Calculated properties

DFT-r2SCAN run on TaNbSi4 (P2, No. 3), [001], [100] shear strain component = +2.25% finished: D(E) averaged from about 0.4 eV below to about 0.4 eV above EF = 0.282 states/eV per atom, elastic strain energy = 3.465 meV atom⁻¹, τ_shear = 3.397 GPa
revTPSS run on TiZr2Ta5Si4 (Cmm2, No. 35) finished: D(E) averaged from about 0.4 eV below to about 0.4 eV above EF = 0.591 states/eV per atom
DFT-PBEsol run on TaNbVN3 (P-6m2, No. 187), ordering with P-6m2 symmetry, 14% of pairs unlike finished: D(E) averaged from about 0.4 eV below to about 0.4 eV above EF = 0.153 states/eV per atom
DFT-PBEsol run on Ti4Si3Ge (Pmmm, No. 47), under biaxial strain of +2% in the (010) plane, other dimensions fixed finished: D(E) averaged from about 0.4 eV below to about 0.4 eV above EF = 0.622 states/eV per atom, ⟨σ∥⟩ (tension positive) = 6.459 GPa
revTPSS run on ZrTa5C6 (P-3m1, No. 164) finished: D(E) averaged from about 0.4 eV below to about 0.4 eV above EF = 0.296 states/eV per atom
PBE+D3(BJ) run on Sb (R-3m, No. 166), initial space group P21/m (remark: doubtful) finished: D(E) averaged from about 0.4 eV below to about 0.4 eV above EF = 0.423 states/eV per atom, relative energy E_rel (reference: Pm-3m structure) = 9.43 meV atom⁻¹
GFN1-xTB (tight binding) run on W2MoNbSe8 (P3m1, No. 156), at 4 GPa finished: D(E) averaged from about 0.4 eV below to about 0.4 eV above EF = 0.294 states/eV per atom
DFT-PBEsol run on RbZrFeAs2 (I-4m2, No. 119), ↑↓↑↓ spin stacking of (110) planes (remark: doubtful) finished: D(E) averaged from about 0.4 eV below to about 0.4 eV above EF = 0.718 states/eV per atom
DFT-PBE run on GeBiInTe4 (P2, No. 3) finished: D(E) averaged from about 0.4 eV below to about 0.4 eV above EF = 0.223 states/eV per atom
GFN1-xTB (tight binding) run on GeSi11C2 (R3m), +1.2% biaxial strain in the (0001) plane finished: D(E) averaged from about 0.4 eV below to about 0.4 eV above EF = 0.113 states/eV per atom
DFT-PBEsol run on TaNb4VN6 (P-6, No. 174) finished: D(E) averaged from about 0.4 eV below to about 0.4 eV above EF = 0.220 states/eV per atom
DFT-PBEsol run on NbWO5 (Pmmm) finished: D(E) averaged from about 0.4 eV below to about 0.4 eV above EF = 0.301 states/eV per atom